DFT results

Q: What does HISS give for Zn3BeN2O [P4/mmm, No. 123]?
A: The single-crystal elastic constant C44 is 35.62 GPa, the Poisson's ratio ν_H in the Hill approximation is 0.370, the polycrystalline longitudinal elastic wave velocity v_l is 6.238 km/s, the shear sound speed (polycrystalline) is 2.832 km/s and the θ_D from the mean sound velocity is 440.9 K.

Task: estimate the DFT-r2SCAN result for TiTaRe3 [Fmm2].
Answer: atomic volume 15 Å³ per atom